Computed values

SrYCuS3 [Pnma] | HSE06 hybrid DFT | computed least direct gap: 2.24 eV
HgGa$_{4}$As$_{4}$S [R3m, #160] | HSE06 hybrid DFT | computed least direct gap: 1.15 eV | computed band gap with spin-orbit coupling: 1.04 eV